| formula | space group | case | method | remark | result |
|---|---|---|---|---|---|
| hexagonal gallium(III) nitride | - | nitrogen on the gallium site, charge -2, spin 1, about C1 symmetry, nucleus: Ga with 4 N at 1.91 to 1.95 Å, 4.51 Å from the atom with the most spin | hybrid DFT (HSE06) | the state is in doubt; the ground state is unsure | ⁶⁹Ga quadrupolar coupling constant CQ 8.18 MHz; EFG asymmetry parameter η 0.50; integrated spin magnetization in the atom's Voronoi volume 0.003 electrons; Ns↑ − Ns↓ in the atom's PAW sphere 0.001 electrons; local p-channel spin population (PAW-sphere projection) 0.002 electrons; integrated d spin density inside the atomic PAW sphere 0.001 electrons |
| amorphous In-Ga-Zn oxide (In:Ga:Zn = 1:3:2) | - | O atom (bonded to 1 In, 1 Ga and 2 Zn at 1.83 to 2.15 Å), defect-free, quenched sample 6 | HSE06 on r2SCAN geometries | such values missed their lab check; a learned potential made the glass | NQCC C_Q for ¹⁷O -2.76 MHz |
| one Au adatom at the A step of Hf(0001), the step with a square microfacet | - | - | transition-state theory on PBEsol | the same calculation in r2SCAN+rVV10 missed its lab check on barriers | k_edge per path for hopping along the step foot (T = 25 °C) 20000 s⁻¹; k_edge per path for hopping along the step foot (T = 100 °C) 810000 s⁻¹; k_edge per path for hopping along the step foot (T = 250 °C) 5.4e+07 s⁻¹; k_edge per path for hopping along the step foot (T = 400 °C) 5.5e+08 s⁻¹ |
| the aqueous cleavage of the Si-O bond of SiF3-OSi(OH)3 (a cluster model of SiO2) by HF | - | 2 further explicit waters, etchant at 1 mol/L, associative path | ωB97M-V/SMD//B3LYP-D4 | this method missed its lab check | free energy of activation ΔG_act (25 °C, max. rise from reactants or any prior minimum) 38.4 kJ/mol; decadic logarithm of the Eyring–Polanyi rate per bond in s⁻¹ at 25 °C with etchant at 1 mol dm⁻³ 6.1; common logarithm of the per-bond second-order rate constant k2 in L mol⁻¹ s⁻¹ (Eyring theory, 25 °C, infinite dilution) 6.1 |
| Al(N(CH3)2)Cl adspecies on (10-11)-oriented, aluminum-terminated Ni2Al3 | - | - | r2SCAN+rVV10//rev-vdW-DF2 | the same calculation in rev-vdW-DF2 missed its lab check | formation energy with Al(s), CH4(g), NH3(g), HCl(g) and H2(g) as reference species -1.24 eV |
| zinc-blende CdTe | F-43m | Ta on Cd's site | G0W0@r2SCAN + r2SCAN+rVV10 relaxation energies | spin-orbit coupling matters here, and is left out; less sure for a partly filled d or f shell; a charge may not be stable; not converged with the cell's size; not checked against measurements | E(3+/2+) - E_VBM 0.46 eV |
| COOH* → CO* + OH* on Ir(100) | - | - | rev-vdW-DF2 | this method missed its lab check | transition-state energy relative to the adsorbed reactant 0.54 eV |
| a Ge dangling bond (backed by two Ge and one O) near the interface of GeO2 on Ge(001) | - | 0.9 Å into the Ge from interface 1, total charge 0, reaction: Ge-H + NH3 → Ge-NH2 + H2 | HSE06 + transition-state theory with a kT/h prefactor | one path at one site in one model; the bonds that change differ from those named; an end point may not be fully relaxed; may include a change elsewhere in the stack; more than one step, with one saddle converged; the path dips below its start; not checked against measurements | common logarithm of the forward rate coefficient in s⁻¹, with zero-point correction, at 125 °C -3.1; common logarithm of the forward rate coefficient in s⁻¹, with zero-point correction, at 400 °C 3.7 |
| gaseous Ir(PH3) | - | name: (phosphine)iridium | G0W0@ωB97X-D3(BJ)//ωB97X-D3(BJ) | not checked against measurements | EB of occupied level 1 (numbered from the HOMO, degenerate levels grouped) 7.1 eV; EB of occupied level 2 (numbered from the HOMO, degenerate levels grouped) 7.5 eV; EB of occupied level 3 (numbered from the HOMO, degenerate levels grouped) 7.9 eV; EB of occupied level 4 (numbered from the HOMO, degenerate levels grouped) 8.0 eV; EB of occupied level 5 (numbered from the HOMO, degenerate levels grouped) 8.5 eV; EB of occupied level 6 (numbered from the HOMO, degenerate levels grouped) 12.7 eV |
| gas-phase dissociative electron attachment e⁻ + Te(tBu)Cl → Te(tBu)⁻ + Cl | - | - | PBE0-D3(BJ)//ωB97X-D3(BJ) | not checked against measurements | 0 K thermochemical threshold energy 1.03 eV |
| Mn(NH2)(CO)2⁻ formation through loss of neutral CO in DEA to gaseous Mn(NH2)(CO)3 | - | - | ωB97M-V//ωB97X-D3(BJ) | not checked against measurements; unsure, as CCSD(T) disagrees; the double hybrid and the other functionals disagree; a ground state's spin is unsure; spin-contaminated | 0 K thermochemical threshold energy -0.29 eV |
| amorphous gallium-zinc oxide (5:1 Ga:Zn) | - | Ga atom (bonded to 4 O; 3.85 Å from the defect) at interstitial H (charge -1; as H on metal; nearest metals Ga at 1.6 Å, Zn at 1.9 Å, Ga at 3.0 Å, Ga at 3.2 Å and Ga at 3.2 Å) | DFT (r2SCAN) | such values missed their lab check; a learned potential made the glass; usually not the lowest form at this charge | ⁷¹Ga quadrupolar coupling constant C_Q 15.7 MHz; EFG asymmetry parameter η 0.15 |
| α-AlF3(11-20) slab | - | reaction Al(py)* + pyridine(g) → Al(py)2* (py = pyridine) at a top Al atom (originally bonded to 5 F), in-plane supercell area: 1.39 nm2 | ωB97M-V//r2SCAN+rVV10 | not checked against measurements; a state may be metastable | reaction energy of ligand uptake -1.58 eV |
| polar-face SiO2/4H-SiC structure with one C atom near the interface replaced by S | - | 4H-SiC(0001)/SiO2, Si face, interface 1, 1.2 Å inside the SiC, site coordination 4 Si | HISS | one site in one model; a metastable level in HSE06; the same calculation in HSE06 missed its lab check | (+2/+1) charge transition level above the VBM of 4H-SiC 2.95 eV; (+1/0) charge transition level above the VBM of 4H-SiC 3.00 eV |
| InP (F-43m) with 6.25% of the P atoms replaced by As (1.2×10²¹ cm⁻³) | - | neutral dopants periodically arranged on sites of -43m symmetry, undoped lattice constants from r2SCAN+rVV10 | DFT (r2SCAN) | not checked against measurements | mean As nearest-neighbour bond length 2.609 Å; As off-center displacement 0.00 Å; mean NN distance dNN of the replaced atom (undoped host) 2.549 Å |
| Rh(CO) adsorbed on Si-terminated MnP-type RhSi(011) (axes b < a < c) precovered with 2.5 Cl per nm² | - | 1.58 nm² cell | optB88-vdW//rev-vdW-DF2 | the same calculation in rev-vdW-DF2 missed its lab check on clean surfaces | formation energy taking Rh(s), CH4(g), H2O(g) and H2(g) as the reference states 1.14 eV; change in adsorption energy relative to the clean surface (positive = weaker binding) -0.07 eV |